Simulation summary

formula, symmetry, system, method, remark, result
rhombohedral ordered K₂.₅Li₀.₅Sb, R-3m, "Cd_Li, 1 in every 4 substituted", HSE12, doubtful, net spin magnetization integrated over the cell 1 μB
tetragonal Nb₅CrMn₄ intermetallic, P4/mmm, "(101) surface, 11.9-Å-thick slab", r2SCAN+rVV10, -, magnetic moment per atom 0.50 Bohr magnetons per atom
V₃S₂ (vanadium sulfide), -, 2D slab, DFT-PBEsol, -, work function Φ 4.34 eV
tetragonal YScPd₂ intermetallic, P4/mmm, -, hybrid DFT (HSE06), -, calculated band-gap energy 0.00 eV
tetragonal TaRh₂Ni intermetallic, I4/mmm, "v_Ta⁰, 32 atoms per supercell, pure elements as reference", SevenNet-0 (machine-learned potential), -, ΔEf 2.93 eV
trigonal Ba₂SH₂, P-3m1, "As_S, 1 in every 6 substituted", hybrid DFT (HSE06), -, net spin magnetization integrated over the cell 1 μB
orthorhombic Nb₈Sn₃AuC₄ (niobium tin gold carbide), Imm2, -, DFT-PBEsol, doubtful, formation energy referenced to the P63/mmc phases of Nb₂AuC and Nb₂SnC -10.17 meV atom⁻¹
monoclinic Ga₂Ge₂O₇, C2/m, "(010) surface, 12.8-Å-thick slab", DFT-PBEsol, -, calculated band-gap energy 2.57 eV
sulphotsumoite (Bi₃Te₂S), -, "Cd_Bi (next to 3 Bi), 1 in every 18 substituted", HSE06+D3(BJ), -, calculated HOMO-LUMO gap 0.000 eV
tetragonal Rb₂VF₄ (rubidium vanadium fluoride), I4/mmm, "Ba_Rb, 1 in every 8 substituted", DFT (r2SCAN), -, substitution energy 0.95 eV
triclinic Al₄B₂N₂As₃P, P1, -, hybrid DFT (HSE06), -, ΔEf -0.54 eV atom⁻¹
AgCuIn4, Cccm, -, DFT (r2SCAN), -, cell length a 5.427 Å; unit-cell edge length b 9.528 Å; lattice parameter c 9.701 Å